Relaxed structures from a DFT study of these cases:
- the reaction Y(CH3COO)* + CH3COOH(g) → Y(CH3COO)2* + H* (on O) at a top Y atom (originally bonded to 5 O) on bare bixbyite Y2O3(111)
- a top Y atom (originally bonded to 5 O) carrying 1 CH3COO (the surface has 1 H on its O atoms) on bare bixbyite Y2O3(111)
- a top Y atom (originally bonded to 5 O) carrying 2 CH3COO (the surface has 2 H on its O atoms) on bare bixbyite Y2O3(111)

They can include metastable forms and reference structures, such as a clean host or a free molecule. Learned potentials proposed many of the starting structures, and made any amorphous part.

A slab (C4H8O76Y48), relaxed in r2SCAN+rVV10 with the first 40 atoms held:
136
Lattice="14.9658 0 0 -7.4829 12.9608 0 0 0 27.5" pbc="T T F"
O -0.028 6.558 6
O -1.793 9.699 6
O 1.81 9.658 6
O 3.585 6.307 6.317
O -3.818 6.697 6.316
O 0.222 12.912 6.317
O 9.199 3.11 6.449
O 7.665 6.412 6.45
O 10.955 0.029 6.457
O 5.573 3.434 6.451
O 2.027 3.454 6.459
O 9.457 9.473 6.458
Y -0.003 8.639 6.75
Y 7.278 2.026 6.811
Y 9.565 5.29 6.811
Y 5.596 5.64 6.811
Y -1.866 5.791 6.893
Y 3.394 8.45 6.894
Y -1.538 11.675 6.894
Y 11.103 2.109 7.04
Y 3.754 2.286 7.041
Y 1.62 5.534 7.039
Y 7.582 8.562 7.041
Y -3.504 8.785 7.039
Y 1.873 11.597 7.039
Y 0.318 2.337 7.259
Y -5.621 11.512 7.259
Y 5.294 12.068 7.259
O 1.976 0.774 7.368
O 13.301 1.325 7.368
O 7.161 10.857 7.368
O 5.379 0.816 7.641
O 11.563 4.25 7.64
O 5.496 7.889 7.642
O -0.355 4.382 7.806
O 3.86 10.463 7.805
O -3.515 11.071 7.805
O -1.696 7.598 8.076
O 1.743 7.694 8.076
O -0.058 10.624 8.076
O 7.569 2.292 8.997
O 5.676 5.279 8.977
O 9.213 5.402 8.988
O 10.979 1.916 9.225
O 3.615 2.484 9.214
O 7.829 8.566 9.205
O 0.264 2.103 9.449
O 1.987 5.136 9.365
O -4.048 8.645 9.351
O -5.801 11.65 9.431
O 2.051 12.143 9.366
O 5.517 12.157 9.44
Y 2.134 0.88 9.827
Y 11 4.155 9.806
Y 5.842 7.446 9.799
Y 7.176 10.664 9.816
Y 5.597 1.34 9.854
Y 13.101 1.391 9.874
Y 0.001 4.319 10.004
Y 7.443 4.303 10.036
Y -3.744 10.804 10.005
Y 3.738 10.773 10
Y 3.94 4.471 10.245
Y 1.825 7.262 10.213
Y 9.382 7.304 10.216
Y -2.126 7.767 10.171
Y 0.311 10.914 10.208
Y 9.101 1.167 10.267
O -0.293 6.523 10.617
O 2.001 9.454 10.634
O -1.707 9.926 10.568
O -2.022 3.508 10.692
O 5.474 9.447 10.654
O -3.449 12.943 10.682
O 7.176 0.024 10.803
O 11.346 6.16 10.829
O 3.942 6.744 10.806
O 5.711 3.276 11.041
O 7.426 6.378 11.05
O 9.283 3.436 11.159
O 1.655 1.037 11.949
O 7.55 10.976 11.942
O 13.069 0.974 12.046
O 0.305 4.231 12.244
O -3.997 10.503 12.207
O 3.721 11.116 12.166
H 9.338 4.837 12.288
O 9.552 0.781 12.424
O 3.34 4.388 12.416
O 9.587 7.8 12.435
O 0.249 10.662 12.572
O 1.623 7.358 12.716
O -1.969 7.836 12.677
Y -0.295 6.291 12.786
Y -1.882 10.065 12.753
Y 2.213 9.631 12.883
Y -1.575 3.094 12.951
Y -3.664 6.442 12.954
Y 3.802 6.542 12.981
Y 5.627 9.97 12.957
Y -3.982 12.813 12.986
Y 1.865 2.83 13.149
Y 9.026 9.942 13.139
Y -0.089 12.897 13.085
O 7.172 2.093 13.193
O 9.375 5.1 13.243
Y 7.59 6.674 13.195
Y 5.377 3.357 13.326
Y 4.018 12.931 13.282
Y 7.469 12.949 13.272
Y 9.17 2.767 13.374
O 5.732 5.616 13.447
O 4.035 8.603 13.542
O -2.067 5.144 13.601
O -2.016 12.065 13.574
O 3.774 1.917 13.71
O 7.269 8.699 13.731
O -0.003 2.073 14.038
O -5.705 11.907 14.029
O 11.385 2.248 14.122
O 5.727 11.869 14.056
O 2.465 11.39 14.615
H 11.477 2.542 15.035
O 0.845 12.769 15.263
O 8.516 3.23 15.506
O 6.294 3.492 15.492
C 1.775 11.974 15.523
C 7.364 3.148 16.045
C 2.124 11.677 16.956
H 3.204 11.607 17.072
H 1.712 10.698 17.214
H 7.284 1.475 17.314
C 7.301 2.562 17.432
H 1.7 12.421 17.625
H 6.394 2.869 17.947
H 8.188 2.824 18.007

A slab (C4H8O76Y48), relaxed in r2SCAN+rVV10 with the first 40 atoms held:
136
Lattice="14.9658 0 0 -7.4829 12.9608 0 0 0 27.5" pbc="T T F"
O -0.028 6.558 6
O -1.793 9.699 6
O 1.81 9.658 6
O 3.585 6.307 6.317
O -3.818 6.697 6.316
O 0.222 12.912 6.317
O 9.199 3.11 6.449
O 7.665 6.412 6.45
O 10.955 0.029 6.457
O 5.573 3.434 6.451
O 2.027 3.454 6.459
O 9.457 9.473 6.458
Y -0.003 8.639 6.75
Y 7.278 2.026 6.811
Y 9.565 5.29 6.811
Y 5.596 5.64 6.811
Y -1.866 5.791 6.893
Y 3.394 8.45 6.894
Y -1.538 11.675 6.894
Y 11.103 2.109 7.04
Y 3.754 2.286 7.041
Y 1.62 5.534 7.039
Y 7.582 8.562 7.041
Y -3.504 8.785 7.039
Y 1.873 11.597 7.039
Y 0.318 2.337 7.259
Y -5.621 11.512 7.259
Y 5.294 12.068 7.259
O 1.976 0.774 7.368
O 13.301 1.325 7.368
O 7.161 10.857 7.368
O 5.379 0.816 7.641
O 11.563 4.25 7.64
O 5.496 7.889 7.642
O -0.355 4.382 7.806
O 3.86 10.463 7.805
O -3.515 11.071 7.805
O -1.696 7.598 8.076
O 1.743 7.694 8.076
O -0.058 10.624 8.076
O 7.554 2.287 8.99
O 5.672 5.281 8.976
O 9.209 5.399 8.973
O 10.998 1.901 9.216
O 3.607 2.487 9.211
O 7.828 8.572 9.199
O -4.046 8.644 9.346
O 1.975 5.139 9.374
O -5.799 11.649 9.433
O 2.056 12.134 9.365
O 5.523 12.162 9.441
O 0.261 2.119 9.455
Y 2.137 0.881 9.825
Y 10.978 4.147 9.804
Y 5.85 7.443 9.805
Y 7.178 10.664 9.818
Y 5.602 1.343 9.853
Y 13.099 1.39 9.855
Y -0.003 4.331 10.005
Y -3.739 10.802 10.01
Y 3.742 10.776 10
Y 7.454 4.298 10.054
Y 3.943 4.474 10.239
Y 1.84 7.276 10.204
Y 9.367 7.292 10.179
Y -2.141 7.762 10.176
Y 0.311 10.919 10.211
Y 9.102 1.175 10.274
O -0.282 6.544 10.629
O 2.011 9.459 10.643
O -1.704 9.909 10.583
O -2.029 3.512 10.724
O 5.479 9.449 10.66
O -3.454 12.944 10.678
O 7.179 0.024 10.8
O 11.349 6.14 10.823
O 3.944 6.751 10.805
O 5.69 3.282 11.034
O 7.431 6.376 11.035
O 9.288 3.383 11.065
O 1.655 1.056 11.947
O 7.559 10.98 11.945
O 13.091 0.975 12.045
O -3.981 10.508 12.215
O 3.73 11.128 12.168
O 0.239 4.272 12.291
O 9.57 0.818 12.436
O 3.313 4.407 12.413
O 9.603 7.833 12.367
O 0.258 10.67 12.572
O 1.619 7.372 12.727
O -1.987 7.79 12.727
Y -0.254 6.365 12.777
Y -1.87 10.063 12.767
Y -1.556 3.008 12.922
Y 11.117 6.419 12.93
Y 2.223 9.662 12.888
Y 3.836 6.547 12.979
Y 5.647 9.955 12.968
Y -3.969 12.817 12.979
O 7.207 2.153 13.113
Y 1.879 2.841 13.148
Y 9.034 9.936 13.136
Y -0.058 12.948 13.084
Y 7.664 6.602 13.208
Y 9.192 2.969 13.289
Y 5.403 3.359 13.328
Y 4.001 12.939 13.286
Y 7.484 12.926 13.274
O 5.742 5.6 13.432
O 9.411 5.216 13.522
O -1.999 12.086 13.54
O 4.032 8.611 13.551
O 3.772 1.929 13.716
O 7.301 8.676 13.716
O -2.051 5.14 13.915
O -0.002 2.068 14.039
O -5.692 11.906 14.028
O 11.422 2.336 14.07
O 5.734 11.871 14.05
O 2.491 11.453 14.619
H -2.194 4.974 14.851
H 11.382 2.551 15.009
O 0.711 12.602 15.295
O 6.432 3.457 15.449
O 8.606 2.924 15.523
C 1.764 11.981 15.537
C 7.439 2.97 16.022
H 3.203 11.394 17.03
C 2.221 11.856 16.965
H 7.111 1.287 17.246
C 7.256 2.361 17.391
H 2.228 12.845 17.424
H 1.494 11.26 17.519
H 6.379 2.766 17.888
H 8.149 2.499 18

A slab (C4H8O76Y48), relaxed in r2SCAN+rVV10 with the first 40 atoms held:
136
Lattice="14.9658 0 0 -7.4829 12.9608 0 0 0 27.5" pbc="T T F"
O -0.028 6.558 6
O -1.793 9.699 6
O 1.81 9.658 6
O 3.585 6.307 6.317
O -3.818 6.697 6.316
O 0.222 12.912 6.317
O 9.199 3.11 6.449
O 7.665 6.412 6.45
O 10.955 0.029 6.457
O 5.573 3.434 6.451
O 2.027 3.454 6.459
O 9.457 9.473 6.458
Y -0.003 8.639 6.75
Y 7.278 2.026 6.811
Y 9.565 5.29 6.811
Y 5.596 5.64 6.811
Y -1.866 5.791 6.893
Y 3.394 8.45 6.894
Y -1.538 11.675 6.894
Y 11.103 2.109 7.04
Y 3.754 2.286 7.041
Y 1.62 5.534 7.039
Y 7.582 8.562 7.041
Y -3.504 8.785 7.039
Y 1.873 11.597 7.039
Y 0.318 2.337 7.259
Y -5.621 11.512 7.259
Y 5.294 12.068 7.259
O 1.976 0.774 7.368
O 13.301 1.325 7.368
O 7.161 10.857 7.368
O 5.379 0.816 7.641
O 11.563 4.25 7.64
O 5.496 7.889 7.642
O -0.355 4.382 7.806
O 3.86 10.463 7.805
O -3.515 11.071 7.805
O -1.696 7.598 8.076
O 1.743 7.694 8.076
O -0.058 10.624 8.076
O 7.553 2.303 8.982
O 5.697 5.278 8.976
O 9.213 5.415 8.997
O 10.983 1.927 9.211
O 3.641 2.466 9.217
O 7.819 8.554 9.226
O 1.996 5.134 9.339
O 2.036 12.148 9.33
O 0.278 2.099 9.439
O -4.046 8.643 9.383
O -5.802 11.662 9.447
O 5.515 12.153 9.432
Y 5.582 1.307 9.822
Y 13.127 1.403 9.836
Y 11.022 4.182 9.828
Y 5.81 7.452 9.829
Y 7.18 10.66 9.832
Y 2.127 0.898 9.894
Y -0.01 4.325 10.008
Y 7.479 4.337 10.005
Y -3.756 10.792 10.022
Y 3.74 10.799 9.998
Y 9.108 1.171 10.172
Y 3.93 4.491 10.174
Y 1.821 7.26 10.214
Y -2.083 7.746 10.196
Y 0.303 10.933 10.193
Y 9.39 7.294 10.261
O 1.991 9.49 10.574
O -1.698 9.937 10.586
O 12.932 3.49 10.668
O -0.281 6.49 10.654
O 5.451 9.463 10.668
O -3.439 12.938 10.716
O 7.182 0.064 10.859
O 11.361 6.189 10.862
O 3.931 6.716 10.857
O 5.786 3.222 11.072
O 7.372 6.348 11.101
O 9.284 3.438 11.162
O 13.21 0.914 11.965
O 1.716 1.078 12.027
O 7.565 10.931 11.965
H 6.979 2.42 12.165
O 0.301 4.158 12.177
O -3.985 10.481 12.247
O 3.674 11.12 12.197
O 9.553 0.777 12.278
O 3.395 4.304 12.276
O 1.617 7.461 12.526
O 9.518 7.695 12.479
O 0.281 10.697 12.573
O -1.882 7.875 12.743
Y 2.196 9.587 12.793
Y -1.867 10.101 12.765
Y -0.149 6.17 12.903
Y -1.633 3.059 12.962
Y -3.553 6.566 13.044
Y 5.587 9.969 12.973
Y -3.978 12.867 13.034
O 7.165 2.238 13.114
Y 3.595 6.47 13.115
Y 0.069 12.843 13.109
Y 11.584 0.081 13.185
Y 9.442 2.735 13.237
Y 5.176 3.442 13.222
Y 7.53 6.675 13.241
Y 9.026 9.914 13.176
Y 0.024 0.003 13.269
Y 1.797 2.978 13.318
O -2.04 5.15 13.554
O 3.986 8.567 13.565
O -1.929 12.147 13.574
O 5.644 5.554 13.664
O 7.222 8.677 13.742
O 11.407 2.26 13.813
O 3.749 1.981 13.857
O -5.675 11.886 14.043
O 5.713 11.886 14.04
O -0.039 2.057 14.07
O 9.206 5.011 14.124
O 1.766 5.289 14.348
O 2.006 12.084 14.648
O 8.668 1.131 15.05
C 9.872 5.347 15.202
H 1.672 5.36 15.303
O 10.451 6.442 15.274
C 9.428 0.165 15.373
H 10.731 3.597 15.947
C 9.98 4.324 16.286
H 9.04 3.791 16.429
H 3.816 12.884 16.381
C 10.28 0.245 16.606
H 10.28 1.248 17.023
H 10.322 4.776 17.213
H 2.402 12.503 17.343

A slab (C4H8O76Y48), relaxed in r2SCAN+rVV10 with the first 40 atoms held:
136
Lattice="14.9658 0 0 -7.4829 12.9608 0 0 0 27.5" pbc="T T F"
O -0.028 6.558 6
O -1.793 9.699 6
O 1.81 9.658 6
O 3.585 6.307 6.317
O -3.818 6.697 6.316
O 0.222 12.912 6.317
O 9.199 3.11 6.449
O 7.665 6.412 6.45
O 10.955 0.029 6.457
O 5.573 3.434 6.451
O 2.027 3.454 6.459
O 9.457 9.473 6.458
Y -0.003 8.639 6.75
Y 7.278 2.026 6.811
Y 9.565 5.29 6.811
Y 5.596 5.64 6.811
Y -1.866 5.791 6.893
Y 3.394 8.45 6.894
Y -1.538 11.675 6.894
Y 11.103 2.109 7.04
Y 3.754 2.286 7.041
Y 1.62 5.534 7.039
Y 7.582 8.562 7.041
Y -3.504 8.785 7.039
Y 1.873 11.597 7.039
Y 0.318 2.337 7.259
Y -5.621 11.512 7.259
Y 5.294 12.068 7.259
O 1.976 0.774 7.368
O 13.301 1.325 7.368
O 7.161 10.857 7.368
O 5.379 0.816 7.641
O 11.563 4.25 7.64
O 5.496 7.889 7.642
O -0.355 4.382 7.806
O 3.86 10.463 7.805
O -3.515 11.071 7.805
O -1.696 7.598 8.076
O 1.743 7.694 8.076
O -0.058 10.624 8.076
O 7.586 2.25 8.992
O 5.695 5.262 8.965
O 9.212 5.381 8.974
O 10.974 1.914 9.225
O 3.659 2.472 9.213
O 7.796 8.575 9.218
O 2.017 5.117 9.318
O 0.269 2.09 9.435
O -4.036 8.654 9.353
O -5.807 11.674 9.446
O 2.028 12.146 9.393
O 5.51 12.154 9.455
Y 5.596 1.308 9.821
Y 13.109 1.408 9.811
Y 11.018 4.208 9.819
Y 5.815 7.452 9.834
Y 2.132 0.897 9.88
Y 7.199 10.661 9.892
Y 0.015 4.32 9.981
Y 7.484 4.327 9.985
Y -3.741 10.795 10.017
Y 3.735 10.791 10.002
Y 3.943 4.488 10.156
Y 1.827 7.227 10.197
Y 9.385 7.308 10.205
Y -2.105 7.73 10.228
Y 0.261 10.889 10.203
Y 9.108 1.182 10.274
O -2.013 3.505 10.645
O -0.265 6.461 10.593
O 1.964 9.47 10.568
O 4.046 0.009 10.688
O 5.437 9.463 10.713
O -1.722 9.939 10.667
O 3.933 6.704 10.846
O 7.188 0.038 10.892
O 11.321 6.184 10.866
O 7.368 6.324 11.04
O 5.848 3.186 11.098
O 9.278 3.388 11.116
O 13.057 1.002 11.995
O 1.683 1.09 12.017
O 7.549 10.944 12.026
O 0.311 4.172 12.176
O 3.406 4.282 12.25
O -4.048 10.598 12.182
O 3.593 11.154 12.233
O 9.47 7.819 12.303
O 1.619 7.391 12.511
O 9.458 0.913 12.564
O -1.836 7.782 12.56
O 0.282 10.652 12.749
Y -0.233 6.228 12.836
Y 2.178 9.488 12.754
Y -1.52 3.143 12.875
Y -2.081 9.975 12.908
Y 5.644 9.933 13.019
Y -4.017 12.86 12.993
Y 3.627 6.432 13.116
Y -3.734 6.602 13.103
Y -0.046 12.745 13.072
Y 11.553 0.055 13.155
Y 5.218 3.441 13.15
Y 7.631 6.632 13.196
Y 1.836 2.989 13.33
Y 9.326 3.134 13.259
Y 9.142 9.851 13.305
Y -7.448 12.936 13.278
O -2.099 5.141 13.57
O 9.375 5.252 13.604
O 5.673 5.527 13.601
O 3.981 8.553 13.562
O -2.009 12.116 13.551
O 3.793 1.984 13.835
O 7.267 8.672 13.795
O 7.221 2.361 14.036
O -0.046 2.076 14.059
O 11.477 2.389 14.101
O -5.691 11.938 14.077
O 5.655 11.918 14.05
O 1.889 5.226 14.38
O -3.806 8.765 14.352
C 7.232 1.759 15.216
O 7.705 0.627 15.331
C 11.158 2.699 15.345
H 1.793 5.32 15.332
H -3.704 8.817 15.306
O 9.966 2.836 15.64
H 13.084 2.194 16.119
H 12.696 3.901 16.058
H 5.504 2.364 16.225
C 6.588 2.488 16.344
C 12.282 2.914 16.295
H 6.819 3.552 16.301
H 6.885 2.06 17.298
H 11.933 2.9 17.323

A slab (C4H8O76Y48), relaxed in r2SCAN+rVV10 with the first 40 atoms held:
136
Lattice="14.9658 0 0 -7.4829 12.9608 0 0 0 27.5" pbc="T T F"
O -0.028 6.558 6
O -1.793 9.699 6
O 1.81 9.658 6
O 3.585 6.307 6.317
O -3.818 6.697 6.316
O 0.222 12.912 6.317
O 9.199 3.11 6.449
O 7.665 6.412 6.45
O 10.955 0.029 6.457
O 5.573 3.434 6.451
O 2.027 3.454 6.459
O 9.457 9.473 6.458
Y -0.003 8.639 6.75
Y 7.278 2.026 6.811
Y 9.565 5.29 6.811
Y 5.596 5.64 6.811
Y -1.866 5.791 6.893
Y 3.394 8.45 6.894
Y -1.538 11.675 6.894
Y 11.103 2.109 7.04
Y 3.754 2.286 7.041
Y 1.62 5.534 7.039
Y 7.582 8.562 7.041
Y -3.504 8.785 7.039
Y 1.873 11.597 7.039
Y 0.318 2.337 7.259
Y -5.621 11.512 7.259
Y 5.294 12.068 7.259
O 1.976 0.774 7.368
O 13.301 1.325 7.368
O 7.161 10.857 7.368
O 5.379 0.816 7.641
O 11.563 4.25 7.64
O 5.496 7.889 7.642
O -0.355 4.382 7.806
O 3.86 10.463 7.805
O -3.515 11.071 7.805
O -1.696 7.598 8.076
O 1.743 7.694 8.076
O -0.058 10.624 8.076
O 7.551 2.309 8.982
O 5.703 5.281 8.981
O 9.216 5.424 9.003
O 10.987 1.92 9.207
O 3.643 2.471 9.215
O 7.822 8.554 9.23
O 1.995 5.137 9.34
O 2.032 12.144 9.326
O 0.28 2.103 9.439
O -4.053 8.637 9.395
O -5.8 11.664 9.444
O 5.512 12.157 9.431
Y 5.585 1.313 9.822
Y 13.134 1.405 9.832
Y 11.016 4.164 9.813
Y 5.818 7.449 9.84
Y 7.179 10.666 9.829
Y 2.129 0.901 9.894
Y -0.009 4.329 10.01
Y 7.482 4.347 10.026
Y -3.757 10.795 10.02
Y 3.736 10.796 9.993
Y 9.103 1.167 10.167
Y 3.931 4.495 10.174
Y 1.818 7.264 10.216
Y -2.087 7.75 10.194
Y 0.299 10.933 10.195
Y 9.369 7.296 10.284
O 1.988 9.492 10.575
O -1.701 9.93 10.586
O 12.928 3.496 10.673
O -0.287 6.493 10.658
O 5.453 9.467 10.662
O -3.437 12.941 10.711
O 7.179 0.065 10.861
O 11.358 6.169 10.854
O 3.927 6.72 10.855
O 5.789 3.223 11.079
O 9.295 3.417 11.146
O 7.387 6.354 11.126
O 13.238 0.916 11.957
O 1.724 1.087 12.027
O 7.572 10.955 11.954
H 6.997 2.425 12.184
O 0.301 4.168 12.18
O -3.985 10.495 12.239
O 3.671 11.124 12.188
O 9.56 0.757 12.269
O 3.395 4.308 12.274
O 1.606 7.472 12.532
O 9.548 7.694 12.542
O 0.266 10.688 12.566
O -1.931 7.846 12.735
Y 2.194 9.598 12.798
Y -1.879 10.082 12.765
Y -0.151 6.178 12.91
Y -1.616 3.058 12.969
Y -3.578 6.461 12.973
Y 5.583 9.985 12.96
Y -3.969 12.872 13.031
O 7.182 2.247 13.133
Y 3.59 6.476 13.116
Y 0.063 12.834 13.111
Y 11.605 0.086 13.158
Y 9.474 2.716 13.222
Y 5.18 3.452 13.223
Y 9.029 9.932 13.173
Y 0.035 0.009 13.271
Y 1.807 2.985 13.318
Y 7.502 6.72 13.331
O -2.024 5.145 13.618
O 3.986 8.574 13.555
O -1.93 12.133 13.576
O 5.623 5.563 13.667
O 7.215 8.737 13.726
O 11.436 2.242 13.79
O 3.757 1.986 13.855
O 9.453 5.016 13.942
O -5.664 11.895 14.046
O 5.718 11.897 14.036
O -0.025 2.061 14.074
O 1.765 5.296 14.349
O 1.957 12.033 14.632
O 8.722 1.117 15.043
C 9.275 5.314 15.211
C 9.478 0.135 15.327
H 1.679 5.362 15.305
O 8.553 6.264 15.523
H 10.965 4.178 15.875
C 9.962 4.443 16.218
H 3.9 12.677 16.223
H 9.396 3.507 16.303
C 10.449 0.226 16.469
H 10.64 1.261 16.739
H 9.977 4.921 17.193
H 2.532 12.665 17.326
